Computed values

Cd₂HgO₃ (R3̄m) by SevenNet-0 (machine-learned potential) (remark: without LO-TO splitting) => highest phonon wavenumber at q = 0 (without LO–TO splitting) 637 cm-1
MgAuAgIn (F4̄3m), at the lattice parameters of MgIrAgIn by r²SCAN => mean nearest-neighbour distance 2.807 Å, Au-site bond length averaged over the 8 nearest neighbours 2.807 Å
Rh2NiAl3 (P4/mmm) by r2SCAN+rVV10 => volume 13 Å³ per atom
Li2CdSiSe2Te2 (Fmm2) by PBEsol (remark: doubtful) => conduction-band effective mass 0.24 m_e
Li₂MgI₄ (Cmmm) by r²SCAN => conduction-band effective mass 0.46 m_e
RbCaH₂F (P4/mmm), -0.8% strain applied along the [100] axis by r²SCAN => volume 18 Å³ per atom
HgAlTeI (P3m1) by BEEF-vdW => E_f -0.5 eV per atom
MgCd₂InPd₆Si₂ (R3m) by r²SCAN => E_f -0.5 eV per atom
Mo₂Si₃C₅ (R3m), -1% strain applied along the [0001] axis by r²SCAN => average strain perpendicular to the loading direction 0.207 %
SrZn₂PtGe (I4mm), at the lattice parameters of SrMg₂PtGe by PBEsol => density of electronic states g(E) within roughly 0.2 eV on either side of the Fermi level 0.503 states/eV per atom, direction-averaged ωp 4.881 eV, ħω_p,ab 4.331 eV, c-axis Drude plasma frequency 5.828 eV, orientation-averaged ρλ product 14.01 10⁻¹⁶ Ω m², in-plane ρ0 × λ (⊥ c) 15.86 10⁻¹⁶ Ω m²
Mo4ZnC2P (P-6m2) by PBEsol (remark: without LO-TO splitting) => highest phonon wavenumber at q = 0 (without LO–TO splitting) 609 cm-1
In₄Sb₃P (Cm), +2% [001] uniaxial strain, lateral dimensions fixed by r²SCAN => mean nearest-neighbour distance 2.723 Å, shortest center-to-vertex distance in the Sb coordination polyhedron 2.802 Å, maximum distance from Sb to its first-shell neighbors 2.895 Å